PBEsol on rescaled r²SCAN geometries run on Re (P6₃/mmc, No. 194), C–vacancy complex, vacancies in thermal equilibrium, CH₄ and H₂ partial pressures of 1 bar each, neglecting compound formation (remark: not checked against measurements) finished: log10 of the solubility in C atoms per host atom (100 °C) = -48.2, log10 of the solubility in C atoms per host atom (400 °C) = -24.0, log10 of the solubility in C atoms per host atom (800 °C) = -12.6